| crystal | symmetry | system | method | remark | result |
|---|---|---|---|---|---|
| AgLi₄NBr₂ | R-3m | - | MACE-MPA-0 (machine-learned potential) | - | mean atomic volume 16.8 Å³ per atom |
| Ga2Al3P2Sb3 | R3m | at 6 GPa | LDA | - | mean atomic volume 22.8 Å³ per atom |
| La₆InPb₃ | Pmm2 | - | PBEsol | doubtful | cell parameter along the b axis 8.777 Å; c lattice constant 7.357 Å |
| ordered Ba₀.₅Ca₀.₅S | R-3m | (0001) plane strained biaxially by -0.8% | r²SCAN | - | mean atomic volume 27.6 Å³ per atom |